InPd$_{4}$Y$_{5}$ (#123) by r2SCAN => bulk modulus 88 GPa
Ir$_{3}$ZrB$_{4}$ (#176) by r2SCAN => bulk modulus 276 GPa
Sn$_{2}$AuCa$_{2}$ (#12) by r2SCAN => bulk modulus 55 GPa
Ga$_{2}$Co$_{4}$LaCa$_{2}$ (#12) by r2SCAN => bulk modulus 67 GPa
NiCoBaAs$_{2}$ (#119) by r2SCAN => bulk modulus 73 GPa
PdHf$_{3}$ (#123) by r2SCAN => bulk modulus 129 GPa
Pb$_{3}$Zn$_{3}$WO$_{14}$P$_{2}$ (#150) by r2SCAN => bulk modulus 85 GPa
Ba$_{2}$C$_{2}$I (#2) by r²SCAN+rVV10 => bulk modulus 32 GPa
Ga$_{2}$Ru (#70) by r2SCAN => bulk modulus 180 GPa
Bi$_{12}$Pt$_{4}$Ba (#204) by r²SCAN+rVV10 => bulk modulus 75 GPa
ZnNiTe (R3m) by r²SCAN+rVV10 => bulk modulus 46 GPa
Pb$_{4}$BiO$_{8}$P (#2) by r²SCAN+rVV10 => bulk modulus 55 GPa